Calculated properties

CCSD(T)//ωB97X-D3(BJ) predicts that the gas-phase reaction e + Ga(NH₂) → NH₂⁺ + Ga + 2e (remark: not checked against measurements) has a thermodynamic energy threshold E_thr at 0 K of 14.82 eV.
B2GP-PLYP-D3(BJ)//ωB97X-D3(BJ) gives ion-pair production in the gas phase (e + MoHCl → MoCl⁺ + H⁻ + e) (remark: not checked against measurements) a thermodynamic energy threshold E_thr at 0 K of 9.92 eV.